Computed values

tetragonal CuHfPt2 (I4/mmm, no. 139) by DFT-r2SCAN → formation energy from the elements -0.92 eV per atom
cubic C7Ta8 (Fm-3m, no. 225), nonmagnetic calculation by DFT-r2SCAN → formation energy from the elements -0.68 eV per atom
chalcopyrite NaPN2 (I-42d) by DFT-r2SCAN → formation energy from the elements -0.80 eV per atom
UCo2B2 (I4/mmm) by DFT-r2SCAN → formation energy from the elements -0.37 eV per atom